Simulation summary

At the r²SCAN+rVV10 level, Zn2TaN3 (Pmc21) shows a magnetic moment per atom of 0.00 μB per atom.

At the r²SCAN+D4 level, Au3F8 (P21/c) (remark: the magnetic order is undecided) shows a magnetic moment per atom of 0.09 μB per atom.

At the HSE level, scheelite-type LuVO4 (I41/a) shows a magnetic moment per atom of 0.00 μB per atom.

According to r²SCAN+U, Pt2AlCrO8 (Immm) (remark: the magnetic order is undecided) has a magnetic moment per atom of 0.10 μB per atom.

According to r²SCAN, Li4Pd3 (I4/mmm) has a magnetic moment per atom of 0.00 μB per atom.

At the r²SCAN+rVV10 level, Rb2Pt(CN)4 (P21/c) shows a magnetic moment per atom of 0.00 μB per atom.

According to r²SCAN, La2Ni4AgGe3 (P-4m2) has a magnetic moment per atom of 0.00 μB per atom.

According to r²SCAN, Sm2Zr2O7 (Fd-3m) (remark: 4f moments left out) has a magnetic moment per atom of 0.00 μB per atom.

At the r²SCAN level, Ca3PbSe4 (Pmmm) shows a magnetic moment per atom of 0.00 μB per atom.

At the r²SCAN level, Ni6CdSb (Fm-3m) shows a magnetic moment per atom of 0.17 μB per atom.

According to HSE06+D3, CuPtSbS2 (P3m1) has a magnetic moment per atom of 0.00 μB per atom.

According to r²SCAN, DyAgSi (P-62m) (remark: 4f moments left out) has a magnetic moment per atom of 0.00 μB per atom.